Simulation summary

Calculations on AgAuGa<sub>2</sub>Se<sub>4</sub> [I-4] with DFT-HSE06 yield a volume of 24.9 Å³ per atom.

With DFT-r2SCAN, we obtain for FeRuRhGe [F-43m] a volume of 13.5 Å³ per atom.